Compound & Space group & Functional & Bulk modulus B0 [GPa] \\
\hline
Rh7Ga & Fm-3m & GGA-PBEsol & 274 \\
cubic AlInO3 & Pm-3m & GGA-PBEsol & 195 \\
Bi3ScS3Te3 & Pm & rVV10 & 32 \\
triclinic Zn2HgCd3Se6 & P1 & Stillinger-Weber (force field) & 57 \\
trigonal Sn3SSe3Te2 & P3m1 & rev-vdW-DF2 & 30 \\
tetragonal Al2SiSe & I-42d & PET-OMAD-S (machine-learned potential) & 62 \\
cubic InLuLiCa & F-43m & SevenNet-l3i5 (machine-learned potential) & 39 \\
Mg2HgZnS4 & P3m1 & MACE-MPA-0 (machine-learned potential) & 56 \\
tetragonal AlNaSi & P4/nmm & PET-OMAD-S (machine-learned potential) & 38 \\
monoclinic TiZrHfS6 & Cm & PET-OMAD-S+D3(BJ) (machine-learned potential) & 50 \\
rhombohedral Al4NAs2P & R3m & GGA-PBEsol & 87 \\
rhombohedral Zn2HgCdS4 & R3m & PET-MAD-S 1.6+D3(BJ) (machine-learned potential) & 67 \\